DFT results

Calculations on Cd2GeSe4 [I-4] with r2SCAN+rVV10 yield an E_f of -0.55 eV per atom.
Calculations on Li2Ge2Te3 [R-3m] with r2SCAN+rVV10 yield an E_f of -0.45 eV per atom.
Calculations on Ge2 Se3 Sr1 [#164] with r2SCAN+rVV10 yield an E_f of -0.82 eV per atom.
Calculations on Ca1 Ge1 H1 [#129] with r2SCAN yield an E_f of -0.52 eV per atom.
Calculations on Al3 In1 P4 [#160] with r2SCAN+rVV10 yield an E_f of -0.61 eV per atom.
With PBEsol, we obtain for Ca1 Cd1 Li1 [#62] an E_f of -0.23 eV per atom.
Calculations on Ca2 Mg1 Tl3 [#164] with r2SCAN yield an E_f of -0.38 eV per atom.
With PBEsol, we obtain for As1 O4 Sb1 [#11] an E_f of -1.30 eV per atom.